Formula & Symmetry & System & Theory & Result \\
\hline
hP12-B$_2$W & - & gold substituting for tungsten, site fraction 1/16 & HSE06 & density of states within about 0.4 eV of the Fermi level 0.208 states/eV per atom \\
Mo$_2$TaW$_5$ & I4/mmm & - & r²SCAN+SOC & density of states within about 0.4 eV of the Fermi level 0.396 states/eV per atom \\
Zr6CoIn2 & P-62m & Hf substituting for Zr (13-fold site), 1 in 18 & PBEsol & density of states within about 0.4 eV of the Fermi level 1.104 states/eV per atom \\
Cl$_2$Sb$_5$Se$_{18}$Y$_{25}$ & P1 & intermediate pair & LDA & density of states within about 0.4 eV of the Fermi level 0.505 states/eV per atom \\
Pd$_2$Si$_2$Zr & I4/mmm & neutral nitrogen interstitial, periodic cell with 25 atoms & MS-PBEl & density of states within about 0.4 eV of the Fermi level 0.430 states/eV per atom \\
E-phase NiSiTi & - & neutral nickel-on-silicon antisite, periodic cell with 24 atoms & r²SCAN+rVV10 & density of states within about 0.4 eV of the Fermi level 0.635 states/eV per atom \\
MgMo$_2$Si$_2$ & P4/mbm & titanium substituting for molybdenum, site fraction 1/12 & LDA & density of states within about 0.4 eV of the Fermi level 0.287 states/eV per atom \\
Ga$_3$HfRh$_4$ & P4/mmm & zinc substituting for gallium (site 2 of 3), site fraction 1/12 & r2SCAN & density of states within about 0.4 eV of the Fermi level 0.326 states/eV per atom \\
Co$_7$Ge$_6$Hf$_4$ & Im-3m & zirconium substituting for hafnium, site fraction 1/8 & PBEsol & density of states within about 0.4 eV of the Fermi level 0.520 states/eV per atom \\
IrRh$_2$W & Amm2 & neutral iridium-on-tungsten antisite (site 2 of 2), periodic cell with 32 atoms & r2SCAN & density of states within about 0.4 eV of the Fermi level 0.788 states/eV per atom \\
Ga$_4$Pt$_3$SnSr$_2$ & P-4m2 & - & PBEsol & density of states within about 0.4 eV of the Fermi level 0.459 states/eV per atom \\
S$_4$Se$_4$TaW$_3$ & Pmm2 & neutral selenium vacancy (next to 3 W), periodic cell with 24 atoms & LDA & density of states within about 0.4 eV of the Fermi level 0.360 states/eV per atom \\
Mo$_3$N$_6$TiZr$_2$ & P312 & neutral molybdenum vacancy (site 2 of 3), periodic cell with 36 atoms & r²SCAN+D3(BJ) & density of states within about 0.4 eV of the Fermi level 0.352 states/eV per atom \\
CoIr$_3$Pd$_2$Y$_8$ & Pm & - & r2SCAN & density of states within about 0.4 eV of the Fermi level 0.508 states/eV per atom; energy of mixing from Y4Ir2Pd and Y4Co2Pd in the R-3m structure 1.777 meV/atom \\
Al$_3$La$_9$N$_2$ & P-3m1 & cadmium substituting for aluminum (site 2 of 2), site fraction 1/6 & PBEsol & density of states within about 0.4 eV of the Fermi level 0.928 states/eV per atom \\
Ba$_2$GaPdRh & P4/nmm & - & r²SCAN+SOC & density of states within about 0.4 eV of the Fermi level 0.410 states/eV per atom \\
Ge$_3$Si$_5$W$_4$ & Amm2 & - & MS-B86bl & density of states within about 0.4 eV of the Fermi level 0.173 states/eV per atom \\
CoNb3S6 & P6322 & Cu substituting for Co, 1 in 4 & HSE06 & density of states within about 0.4 eV of the Fermi level 0.206 states/eV per atom \\
IrPtSr$_2$ & R3m & - & r2SCAN & density of states within about 0.4 eV of the Fermi level 0.811 states/eV per atom \\
Y2ZrSb3 & I4/mmm & P substituting for Sb (next to 2 Y and 4 Zr), 1 in 15 & HSE06 & density of states within about 0.4 eV of the Fermi level 0.199 states/eV per atom \\
TaNbCu3Al3 & P4mm & - & HSE06 & density of states within about 0.4 eV of the Fermi level 0.399 states/eV per atom \\
NaO$_4$Pt$_3$ & Pm-3n & palladium substituting for platinum, site fraction 1/12 & HSE06 & density of states within about 0.4 eV of the Fermi level 0.123 states/eV per atom \\
Ge$_2$RuW & Fm-3m & neutral tungsten-on-ruthenium antisite, periodic cell with 32 atoms & r2SCAN & density of states within about 0.4 eV of the Fermi level 0.789 states/eV per atom \\
B$_4$Co$_4$MgSc & P4/mmm & - & r²SCAN+rVV10 & density of states within about 0.4 eV of the Fermi level 0.389 states/eV per atom \\
VCrRu2 & P4/mmm & - & r²SCAN-L & density of states within about 0.4 eV of the Fermi level 1.105 states/eV per atom; spin polarisation near the Fermi level 59.66 %; largest spin moment on one atom 2.543 μB; energy of mixing from VRu and CrRu in the Pm-3m structure -57.31 meV/atom \\
Ni$_2$RuSc$_5$ & I4/mcm & - & HSE06 & density of states within about 0.4 eV of the Fermi level 0.619 states/eV per atom \\
Bi$_4$Hf$_3$Ti & Pmmn & - & HSE06+D3(BJ) & density of states within about 0.4 eV of the Fermi level 0.564 states/eV per atom \\
Mo5Si3 & C2/c & Ga substituting for Si (next to 8 Mo and 2 Si), 1 in 12 & HSE06 & density of states within about 0.4 eV of the Fermi level 0.453 states/eV per atom \\
GeSiTi$_4$ & P4/mcc & neutral titanium vacancy, periodic cell with 24 atoms & LDA & density of states within about 0.4 eV of the Fermi level 0.936 states/eV per atom \\
AlPd$_3$Sc$_2$ & P-3m1 & neutral aluminum-on-palladium antisite (next to 1 Al, 6 Pd and 7 Sc), periodic cell with 48 atoms & rev-vdW-DF2 & density of states within about 0.4 eV of the Fermi level 0.561 states/eV per atom \\
AuCuV & Ama2 & - & r2SCAN & density of states within about 0.4 eV of the Fermi level 0.763 states/eV per atom \\
In3Bi3S8 & R-3m & Zn substituting for In (6-fold site), 1 in 6 & r2SCAN & density of states within about 0.4 eV of the Fermi level 0.203 states/eV per atom \\